{"compound": "amorphous multicomponent oxide with In, Ga and Zn cations in a mole ratio of 5:1:6", "system": "O atom (neighbours Zn at 1.91 Å (which has 3 O), Zn at 1.97 Å (4 O), Zn at 2.03 Å (4 O), Zn at 2.07 Å (4 O); 2.57 Å from the defect) at an O vacancy holding one H (charge -1; as H on metal; the missing O was bonded to 1 In, 1 Ga and 2 Zn; nearest metals Zn at 2.0 Å, In at 2.1 Å, Zn at 2.3 Å, Ga at 2.4 Å and Zn at 2.9 Å)", "method": "LAK ΔSCF on r2SCAN geometries", "remark": "not checked against measurements; a learned potential made the glass; it may ionize in a larger cell; metals trap two of the electrons, and in HSE06 such forms are almost never as stable as charge +1; without the cell's charged background, about 0.2 eV higher per unit of positive charge", "core-level O 1s binding-energy shift (relative to its element's mean in the defect-free film) [eV]": 0.54}
{"compound": "sandwich of non-crystalline SiO2 between molybdenum (110) slabs enriched in oxygen by 1.8 atoms per nm²", "system": "O atom (bonded to 2 Si at 1.62 to 1.66 Å with an angle of 123°; 3.6 Å into the amorphous SiO2 from the electrode's outer plane) in a stack", "method": "PBEsol ΔSCF on r2SCAN geometries", "remark": "atoms' shifts narrowly missed their lab check; one small model of the interface; the stack has a lower, rebuilt form; the shift's zero is unsure by a few tenths of an eV", "core-level O 1s binding-energy shift (relative to the mean line 3 to 5.5 Å from the metal in the amorphous SiO2) [eV]": -0.44, "initial-state part of the O 1s shift (relative to the mean line 3 to 5.5 Å from the metal in the amorphous SiO2) [eV]": 0.11, "final-state (screening) part of the O 1s shift (relative to the mean line 3 to 5.5 Å from the metal in the amorphous SiO2) [eV]": -0.55}
{"compound": "clean RuAl(110) slab", "system": "O atom (bonded to C, and to Al and Ru of the surface) of intact adsorbed CF3COOH, surface concentration Γ = 1.00 nm⁻²", "method": "RPBE ΔSCF on r2SCAN+rVV10 geometries", "remark": "not checked against measurements", "core-level O 1s binding-energy shift (relative to O bonded to C in gaseous CF3COOH, after adding the adsorbate-free surface's work function) [eV]": -3.32}
{"compound": "α-quartz SiO2", "system": "complex of an O-site vacancy and substitutional Al on the Si site (VO–AlSi), charge +1, atom: O with 1 Si at 1.61 Å and 1 Al at 1.68 Å, 1.7 Å from the defect", "method": "r2SCAN ΔSCF", "remark": "such values missed their lab check; an unsure alignment", "core-level O 1s binding-energy shift (relative to the perfect crystal) [eV]": -0.02, "initial-state part of the O 1s shift (relative to the perfect crystal) [eV]": 0.07}
{"compound": "InGaZnO4", "space_group": "P2/m", "system": "vanadium (V, which isn't a vacancy) on Ga's site, Ga and Zn ordered in rows, charge +2, atom: O with 1 V at 1.71 Å and 2 Zn at 2.08 Å, 1.7 Å from the defect", "method": "HSE06 ΔSCF on r2SCAN geometries", "remark": "such values missed their lab check", "core-level O 1s binding-energy shift (relative to the same site in the perfect crystal) [eV]": 1.53, "core-level O 1s binding-energy shift (relative to the mean over O's sites in the perfect crystal) [eV]": 1.59}
{"compound": "amorphous multicomponent oxide with In, Ga and Zn cations in a mole ratio of 1:3:6", "system": "O atom (of a hydroxyl; neighbours Ga at 2.06 Å (which has 5 O), Zn at 2.07 Å (4 O), In at 2.36 Å (5 O); H at 0.976 Å; 0.98 Å from the defect) at an O vacancy holding two H (charge +2; as one H on metal and a hydroxyl; the missing O was bonded to 1 In, 1 Ga and 1 Zn; nearest metals Ga at 2.1 Å, Zn at 2.5 Å, In at 2.7 Å, Zn at 3.3 Å and Ga at 3.5 Å)", "method": "r2SCAN ΔSCF", "remark": "a learned potential made the glass; without the cell's charged background, about 0.2 eV higher per unit of positive charge", "core-level O 1s binding-energy shift (relative to its element's mean in the defect-free film) [eV]": 1.44}
{"compound": "amorphous multicomponent oxide with In, Ga and Zn cations in a mole ratio of 2:3:1", "system": "O atom (neighbours Ga at 1.81 Å (which has 4 O), Ga at 1.83 Å (4 O), In at 2.41 Å (5 O); 3.91 Å from the defect) at an O vacancy holding two H (charge 0; as two H on metals; the missing O was bonded to 2 In, 1 Ga and 1 Zn; nearest metals In at 1.8 Å, Ga at 2.1 Å, Zn at 2.4 Å, In at 2.4 Å and In at 3.4 Å)", "method": "HSE06 ΔSCF on r2SCAN geometries", "remark": "not checked against measurements; a learned potential made the glass", "core-level O 1s binding-energy shift (relative to its element's mean in the defect-free film) [eV]": 0.04}
{"compound": "ZnO (zinc oxide)", "system": "substitutional Li on the Zn site (LiZn), charge -1, atom: O with 3 Zn at 1.92 to 1.93 Å and 1 Li at 1.98 Å, 2.0 Å from the defect", "method": "HSE06 ΔSCF on r2SCAN geometries", "remark": "such values missed their lab check", "core-level O 1s binding-energy shift (relative to the perfect crystal) [eV]": -1.01}
{"compound": "amorphous HfO2 film with TiN(001) top and bottom electrodes and 5.2 × 10¹⁴ cm⁻² of extra oxygen", "system": "O atom (bonded to 1 Ti at 1.90 Å and 2 Hf at 1.98 to 2.38 Å; 3.0 Å from the defect's centre; 2.3 Å into the amorphous HfO2 from the electrode's outer plane) at interstitial Cl (2.3 Å into the amorphous HfO2 from the electrode's outer plane) in a stack", "method": "PBEsol ΔSCF on r2SCAN geometries", "remark": "atoms' shifts narrowly missed their lab check; one small model of the interface; the stack has a lower, rebuilt form; includes a wider rearrangement of the stack; the shift's zero is unsure by a few tenths of an eV", "core-level O 1s binding-energy shift (relative to the mean line 3 to 5.5 Å from the metal in the amorphous HfO2 without the defect) [eV]": -0.36, "initial-state part of the O 1s shift (relative to the mean line 3 to 5.5 Å from the metal in the amorphous HfO2 without the defect) [eV]": 0.15, "final-state (screening) part of the O 1s shift (relative to the mean line 3 to 5.5 Å from the metal in the amorphous HfO2 without the defect) [eV]": -0.51}
{"compound": "a-InGaO (In:Ga = 3:1)", "system": "O atom (neighbours Ga at 1.82 Å (which has 4 O), In at 2.06 Å (5 O), In at 2.22 Å (6 O)), non-defective cell, melt-quench realization 4", "method": "HSE06 ΔSCF on r2SCAN geometries", "remark": "not checked against measurements; a learned potential made the glass", "core-level O 1s binding-energy shift (relative to its element's mean in the defect-free film) [eV]": 0.36}
{"compound": "amorphous multicomponent oxide with In, Ga and Zn cations in a mole ratio of 3:1:1", "system": "O atom (neighbours Zn at 1.89 Å (which has 3 O), Zn at 1.97 Å (4 O), Zn at 2.04 Å (4 O), Zn at 2.12 Å (4 O); 3.14 Å from the defect) at an O vacancy (charge +2; the missing O was bonded to 1 In and 3 Zn; nearest metals Zn at 2.2 Å, Zn at 2.6 Å, In at 2.7 Å, Zn at 2.7 Å and Zn at 3.3 Å)", "method": "HSE06 ΔSCF on r2SCAN geometries", "remark": "not checked against measurements; a learned potential made the glass; without the cell's charged background, about 0.2 eV higher per unit of positive charge", "core-level O 1s binding-energy shift (relative to its element's mean in the defect-free film) [eV]": 0.78}
{"compound": "amorphous HfO2 on amorphous SiO2", "system": "O atom (bonded to 1 H at 0.97 Å and 3 Hf at 2.15 to 2.33 Å; bonded to the added H; 4.4 Å into the amorphous HfO2 from the interface) at interstitial H (charge +1; 4.6 Å into the amorphous HfO2 from the interface) in a stack", "method": "r2SCAN ΔSCF on HSE06 geometries", "remark": "atoms' shifts narrowly missed their lab check; one small model of the interface", "core-level O 1s binding-energy shift (relative to the same atom without the defect) [eV]": 2.52}
{"compound": "Si0.5Ge0.5(100) with Si–OH and Ge–H on every dimer, alternating sides along the dimer row", "system": "O atom (bonded to 2 Si of the surface; accepting an H bond from O) of reacted H2O2 (split into O (on Si), OH (on Si) and H2O (with OH from the slab, with no bond to the surface)), surface concentration Γ = 0.82 nm⁻²", "method": "HSE06 ΔSCF on r2SCAN+rVV10 geometries", "remark": "not checked against measurements; one random arrangement of the alloy; other products may be lower", "core-level O 1s binding-energy shift (relative to O bonded to H and O in gaseous H2O2) [eV]": -5.12}
{"compound": "a-InGaO (In:Ga = 1:2)", "system": "O atom (of a hydroxyl; neighbours Ga at 1.87 Å (which has 5 O), In at 2.18 Å (6 O); H at 0.984 Å; 0.98 Å from the defect) at interstitial H (charge +1; as a hydroxyl; nearest metals Ga at 2.5 Å, Ga at 2.6 Å, In at 2.7 Å, Ga at 2.7 Å and In at 2.9 Å)", "method": "LAK ΔSCF on r2SCAN geometries", "remark": "a learned potential made the glass; includes a lasting rearrangement of the glass; without the cell's charged background, about 0.2 eV higher per unit of positive charge", "core-level O 1s binding-energy shift (relative to its element's mean in the defect-free film) [eV]": 1.26}
{"compound": "adsorbate-free CoSi2(111) cut to expose an intact Si-Co-Si sandwich layer", "system": "O atom (bonded to C, and to Si of the surface) of intact adsorbed acetic acid, surface concentration Γ = 0.91 nm⁻²", "method": "PBEsol ΔSCF on r2SCAN+rVV10 geometries", "remark": "not checked against measurements; at best metastable, as a reacted form is lower", "core-level O 1s binding-energy shift (relative to O bonded to C in gaseous AcOH, after adding the adsorbate-free surface's work function) [eV]": 0.05}
{"compound": "amorphous Al2O3 on amorphous InGaZn4O7", "system": "O atom (bonded to 1 H at 0.97 Å and 3 Al at 1.98 to 2.10 Å; bonded to the added H; 1.7 Å into the amorphous Al2O3 from the interface) at an O vacancy with added 2 H (charge +4; 0.1 Å into the amorphous InGaZn4O7 from the interface) in a stack", "method": "PBEsol ΔSCF on HSE06 geometries", "remark": "atoms' shifts narrowly missed their lab check; one small model of the interface; includes a wider rearrangement of the stack; the passivant doesn't stay bonded at the defect", "core-level O 1s binding-energy shift (relative to the same atom without the defect) [eV]": 3.64, "initial-state part of the O 1s shift (relative to the same atom without the defect) [eV]": 3.55, "final-state (screening) part of the O 1s shift (relative to the same atom without the defect) [eV]": 0.09}